Computed values

Ga3AlN4 (P3m1), (11-20) surface, 6.3 Å film; MACE-MPA-0 (machine-learned potential); surface energy γ 1.66 J/m²
MgZrO3 (magnesium zirconium trioxide) (R3c, no. 161), (11-20) slab, 10.7 Å thick; PET-OMat-S (machine-learned potential); surface energy γ 1.41 J/m²
FeSi-type RuSi (P213), (001) surface, 7.1 Å film; DFT-r2SCAN; surface energy γ 2.32 J/m²
Ga2AlAs3 (Cmc21), (110) surface, 11.8 Å film; PET-OMAD-S (machine-learned potential); surface energy γ 0.63 J/m²
RuCoNiCu (I-4m2, no. 119), (100) slab, 3.6 Å thick; DFT (LDA) (remark: doubtful: it includes the strain energy of another functional's geometry); surface energy γ 2.56 J/m²
GaAlP2 (Pmc2_1, no. 26), (010) slab, 20.2 Å thick; DFT-r2SCAN (remark: doubtful: it includes the strain energy of another functional's geometry); surface energy γ 0.77 J/m²
InGaN2 (R3m, no. 160), (11-20) slab, 5.1 Å thick; PW91 (remark: doubtful: it includes the strain energy of another functional's geometry); surface energy γ 1.40 J/m²
BiSi2NbO8 (I-4m2, no. 119), (100) slab, 3.4 Å thick; MACE-MPA-0+D3(BJ) (machine-learned potential); surface energy γ 0.89 J/m²
MnFe (P4/mmm, no. 123), (110) slab, 5.1 Å thick; MACE-MPA-0 (machine-learned potential); surface energy γ 2.73 J/m²
AuZnGa (P-62m), (10-10) surface, 18.8 Å film; DFT-PBEsol; surface energy γ 0.99 J/m²
MnAu2Al (Fm-3m, no. 225), (110) slab, 4.5 Å thick; MACE-MPA-0 (machine-learned potential); surface energy γ 0.84 J/m²
TiSnO4 (Cmmm, no. 65), (100) slab, 10.0 Å thick; DFT-PBEsol (remark: doubtful: it includes the strain energy of another functional's geometry); surface energy γ 1.27 J/m²
half-Heusler ScPdSb (F-43m, no. 216), (110) slab, 11.1 Å thick; BLYP (remark: doubtful: it includes the strain energy of another functional's geometry); surface energy γ 0.84 J/m²
HfTiN (Pmn2_1, no. 31), (110) slab, 8.0 Å thick; PET-OMat-S (machine-learned potential); surface energy γ 2.11 J/m²
Ga5AlN6 (P31m, no. 157), (10-10) slab, 9.5 Å thick; vdW-DF-C09 (remark: doubtful: it includes the strain energy of another functional's geometry); surface energy γ 2.14 J/m²
MnP-type NiSi (Pnma), (001) surface, 11.2 Å film; DFT (LDA) (remark: doubtful: it includes the strain energy of another functional's geometry); surface energy γ 2.22 J/m²
2H-ScCuO2 (P6_3/mmc, no. 194), (11-20) slab, 6.4 Å thick; DFT-r2SCAN; surface energy γ 1.15 J/m²
Ge2Sb2Te5 (GST225) (Cm, no. 8), (010) slab, 9.2 Å thick; DFT-PBE; surface energy γ 0.17 J/m²
CrP (P63/mmc), (11-20) surface, 4.5 Å film; SevenNet-l3i5 (machine-learned potential); surface energy γ 1.80 J/m²
C2Si (P3m1, no. 156), (11-20) slab, 5.9 Å thick; r2SCAN+rVV10; surface energy γ 1.82 J/m²
Cd3S2Se (Imm2, no. 44), (010) slab, 6.3 Å thick; PET-OMAD-S (machine-learned potential); surface energy γ 0.44 J/m²
CdZnS2 (P3m1, no. 156), (11-20) slab, 3.9 Å thick; PBEsol+D3(BJ); surface energy γ 0.62 J/m²
CuInAl (Fmmm), (110) surface, 6.6 Å film; PET-MAD-S 1.6 (machine-learned potential); surface energy γ 0.87 J/m²
Ni3Sn (Pmmn, no. 59), (100) slab, 10.5 Å thick; MACE-MPA-0 (machine-learned potential); surface energy γ 1.53 J/m²